| formula | space group | system | method | remark | result |
|---|---|---|---|---|---|
| VIrCoGa | F-43m | - | HSE | - | largest local magnetic moment (spin contribution) 1.764 μB |
| C₂H₄N₂NiO₄ | P2₁/c, #14 | - | N12 | not the ground state | total magnetic moment per atom 0.2 μB/atom |
| Cu₃Bi | R-3m, #166 | - | r²SCAN | - | D(E) averaged from about 0.4 eV below to about 0.4 eV above EF 0.323 states/eV per atom; relative energy E_rel (reference: P63/mmc structure) -2.96 meV/atom |
| Ru₂RhAl | P4/mmm, #123 | - | GGA-PBEsol | - | B0 260 GPa |
| FeNiCu2 | I-4m2 | - | GGA-PBEsol | - | elastic modulus C33 243.8 GPa; elastic modulus C44 112.3 GPa; polycrystalline Poisson's ratio ν (Hill average) 0.330; polycrystalline longitudinal sound velocity 5.613 km/s; polycrystalline transverse sound velocity 2.828 km/s; Debye temperature from elastic wave velocities 423.4 K |
| Fe3Pd3Mn2 | Pmmm | -1.6% biaxial strain in the (001) plane | r²SCAN | not the ground state | theoretical energy gap 0.0 eV |
| C₁₂H₄F₄Cl₂Se₂ | P-1, #2 | - | DD-RSH-CAM | - | theoretical Eg (direct) 4.081 eV |
| ScAgMo2O8 | P-3m1 | - | GGA-PBEsol | doubtful | directionally averaged hole effective mass (harmonic mean) 8.650 m_0 |
| neptunium tetrabromide (NpBr₄) | I4₁/amd, #141 | - | optB86b-vdW+U+SOC | - | total magnetic moment per atom 0.4 μB/atom |
| C26H8I2F14N2O4 | P-1 | - | r²SCAN+D4 | doubtful | directionally averaged hole effective mass (harmonic mean) 4.865 m_0 |
| CaIr₂In₂ | I4/mmm, #139 | [001] axis strained uniaxially by +3% | SevenNet-0 (machine-learned potential) | - | V/N 22 Å³/atom |
| Ba₃SrCu₄O₈ | Cm, #8 | under biaxial strain of +3% in the (010) plane, other dimensions fixed | GGA-PBEsol | - | theoretical energy gap 0.0 eV |